DFT-r2SCAN predicts that WSi (P2₁3) has a W d-band centre (occupied states only) of -3.21 eV.